DFT results

| Compound | System | Functional | Remark | Result |
|---|---|---|---|---|
| bare monoclinic HfO2(001) | C atom (in C6H15O3Si; bonded to 2 H, O and C; C-O 1.49 Å, C-C 1.50 Å) of reacted Si(OEt)4 (split into C6H15O3Si (on Hf and O) and C2H5O (on Hf)), coverage 0.95 per nm² | PBEsol ΔSCF on r2SCAN+rVV10 geometries | not checked against measurements; the surface is metastable, as it has a lower form; other products may be lower | C 1s CLS relative to the free Si(OEt)4 molecule, C bound to 2 H, O and C 0.83 eV |
| (101) surface of α-cristobalite SiO$_{2}$ with a single-silanol density of 4.9 nm⁻² | C atom (in C4H11GaN2; bonded to 2 H and N) of the adsorbed product of the step O-Ga(NMe2)2* + H → O-Ga(NMe2)(NMeCH2)* + H2 (earlier: Ga(NMe2)3 monomer binds at O-H and loses NMe2 as HNMe2), areal coverage of 0.61 per square nanometer | r2SCAN ΔSCF on r2SCAN+rVV10 geometries | not checked against measurements; the product may have lower forms | core-level C 1s binding-energy shift (relative to C bonded to 3 H and N in gaseous Ga(NMe2)3) -0.80 eV; initial-state part of the C 1s shift (relative to C bonded to 3 H and N in gaseous Ga(NMe2)3) 0.54 eV; final-state (screening) part of the C 1s shift (relative to C bonded to 3 H and N in gaseous Ga(NMe2)3) -1.34 eV |